SiH3(NEt2) adsorbed on amorphous HfO2 with 6.7 OH per nm², non-dissociative adsorption, θ = 0.84 nm⁻² by RPBE-D3//r2SCAN+rVV10 (remark: not checked against measurements; one small patch, and a learned potential made the glass) → electronic adsorption energy ΔE_ads, exothermic negative -0.97 eV
CF2 adsorbed on 4H-SiC(0001) with monolayer OH termination of the top Si atoms, non-dissociative adsorption, θ = 1.02 nm⁻² by RPBE-D3//r2SCAN+rVV10 (remark: not checked against measurements; an idealized termination; at best metastable, as a reacted form is lower in r2SCAN+rVV10) → electronic adsorption energy ΔE_ads, exothermic negative -0.17 eV
Co(0001) with adsorbed N2 by optB88-vdW//rev-vdW-DF2 (remark: the same calculation in rev-vdW-DF2 missed its lab check) → adsorbate binding energy (negative = attractive) -0.57 eV, ΔE_form (ref. NH3(g) and H2(g)) 0.97 eV
AlMe2Cl adsorbed on amorphous InGaZnO4 with 6.9 OH per nm², non-dissociative adsorption, θ = 0.86 nm⁻² by RPA@PBEsol//r2SCAN+rVV10 (remark: not checked against measurements; one small patch, and a learned potential made the glass; counts from the monomer, though the vapour can be largely dimers; the surface is metastable, as it has a lower form; a bond of the surface opens) → electronic adsorption energy ΔE_ads, exothermic negative -2.00 eV
Rh(211) with adsorbed BH2Cl by r2SCAN+rVV10//rev-vdW-DF2 (remark: the same calculation in rev-vdW-DF2 missed its lab check; the slab's lower magnetic state isn't used) → adsorbate binding energy (negative = attractive) -2.92 eV, E_form (ref. BH3(g), HCl(g), H2(g)) -3.86 eV
HF on NH2/H-terminated Si(100)-(2×1), one of each per dimer, with the NH2 groups all on one side of the dimer row, non-dissociative adsorption, θ = 0.85 nm⁻² by HSE06-D3//r2SCAN+rVV10 (remark: not checked against measurements) → electronic adsorption energy ΔE_ads, exothermic negative -0.74 eV
W(CO)6 on Ir(111) precovered with 0.25 ML O in fcc sites, (2×2) cell, non-dissociative adsorption, θ = 0.98 nm⁻² by r2SCAN+rVV10 (remark: not checked against measurements; at best metastable, as a reacted form is lower in r2SCAN+rVV10) → electronic adsorption energy ΔE_ads, exothermic negative -0.86 eV
SiI3OH adsorbed on Si-terminated Mo3Si(110) by r2SCAN+rVV10//rev-vdW-DF2 (remark: the same calculation in rev-vdW-DF2 missed its lab check) → adsorbate binding energy (negative = attractive) -2.28 eV, reaction energy of formation from gaseous H2O, SiH4, HI and H2 -5.23 eV
CO adsorbed on fluorinated α-Al2O3(0001), with 15.3 bridging F per nm², coverage 0.73 per nm², intact by RPBE-D3//r2SCAN+rVV10 (remark: not checked against measurements) → electronic adsorption energy ΔE_ads, exothermic negative -0.12 eV
SiH2Cl2 adsorbed on β-Si3N4(0001) with 6.0 NH2 and 6.0 NH per nm², coverage 0.67 per nm², intact by RPA+rSE@PBEsol//r2SCAN+rVV10 (remark: not checked against measurements) → electronic adsorption energy ΔE_ads, exothermic negative -0.55 eV
Ge(NMe2)4 adsorbed on bare Cu(111), non-dissociative adsorption, θ = 1.14 nm⁻² by vdW-DF2 (remark: the same calculation in r2SCAN+rVV10 missed its lab check) → electronic adsorption energy ΔE_ads, exothermic negative -0.68 eV
C2H6 adsorbed on α-cristobalite SiO2(101) with 4.9 single silanols per nm², coverage 0.61 per nm², intact by RPBE-D3//r2SCAN+rVV10 (remark: the same calculation in r2SCAN+rVV10 missed its lab check) → electronic adsorption energy ΔE_ads, exothermic negative -0.23 eV
H2O molecule adsorbed on the bare (001) facet of W2N in the tetragonal β-Mo2N structure, non-dissociative adsorption, θ = 0.68 nm⁻² by rev-vdW-DF2 (remark: the same calculation in r2SCAN+rVV10 missed its lab check; the surface is metastable, as it has a lower form) → electronic adsorption energy ΔE_ads, exothermic negative -0.93 eV
acetic acid adsorbed on bare RuAl(110), coverage 1.00 per nm², intact by vdW-DF2 (remark: the same calculation in r2SCAN+rVV10 missed its lab check) → electronic adsorption energy ΔE_ads, exothermic negative -0.31 eV
Al(CH3)3 adsorbed on Al-terminated θ-CuAl2(001) precovered with 1.6 hfac per nm², 1.83 nm² cell, hfac: hexafluoroacetylacetonate by rev-vdW-DF2 (remark: this method missed its lab check on clean surfaces; the surface itself rearranges) → adsorbate binding energy (negative = attractive) -0.92 eV
HCl on Cl-terminated Si0.5Ge0.5(100)-(2×1), with one Cl per dimer atom, non-dissociative adsorption, θ = 0.82 nm⁻² by r2SCAN+rVV10 (remark: not checked against measurements; one random arrangement of the alloy) → electronic adsorption energy ΔE_ads, exothermic negative -0.17 eV
atomic F adsorbed on Si-terminated CoSi2(111) by optB88-vdW//rev-vdW-DF2 (remark: the same calculation in rev-vdW-DF2 missed its lab check) → adsorbate binding energy (negative = attractive) -4.96 eV, ΔE_form (ref. HF(g) and H2(g)) -1.17 eV
surface-bound SiHI3 on silicon-terminated tetragonal MoSi2(112) by rev-vdW-DF2 (remark: this method missed its lab check; a pose with a barely broken bond is lower; some starts fell apart, so it may be short-lived) → adsorbate binding energy (negative = attractive) -0.77 eV, E_form (ref. HI(g), SiH4(g), H2(g)) -2.79 eV
Al(Me-amd)(CH3)2 adsorbed on Al/Sc-terminated Al3Sc(111), Me-amd: N,N'-dimethylacetamidinate by r2SCAN+rVV10//rev-vdW-DF2 (remark: the same calculation in rev-vdW-DF2 missed its lab check) → adsorbate binding energy (negative = attractive) -1.37 eV, formation energy taking Al(s), CH4(g), NH3(g) and H2(g) as the reference states 3.88 eV
Cl atom adsorbed on bare NiAl(110), coverage of 1.08 nm⁻² by r2SCAN+rVV10 (remark: this method missed its lab check) → electronic adsorption energy ΔE_ads, exothermic negative -3.41 eV, adsorption energy with respect to 1/2 Cl2(g) -2.10 eV
Ru(0001) with adsorbed Al(CH3)2Cl by RPBE//rev-vdW-DF2 (remark: the same calculation in rev-vdW-DF2 missed its lab check; some starts fell apart, so it may be short-lived) → adsorbate binding energy (negative = attractive) -0.44 eV, formation energy taking Al(s), CH4(g), HCl(g) and H2(g) as the reference states -0.19 eV
NH3 on fluorinated m-ZrO2(-111), surface F density 18.0 × 10¹⁴ cm⁻², non-dissociative adsorption, θ = 0.75 nm⁻² by HSE06-D3//r2SCAN+rVV10 (remark: not checked against measurements; the surface is metastable, as it has a lower form; a bond of the surface opens) → electronic adsorption energy ΔE_ads, exothermic negative -1.39 eV
CH3N(CH3)CH2CHCH2(ads) on NiSi(111) with Ni/Si termination by rev-vdW-DF2 (remark: this method missed its lab check) → adsorbate binding energy (negative = attractive) -2.39 eV, E_form (ref. CH4(g), NH3(g), H2(g)) 2.95 eV
HCHO(ads) on TiN(100) with N/Ti termination by RPBE//rev-vdW-DF2 (remark: the same calculation in rev-vdW-DF2 missed its lab check) → adsorbate binding energy (negative = attractive) -0.69 eV, E_form (ref. CH4(g), H2O(g), H2(g)) 1.68 eV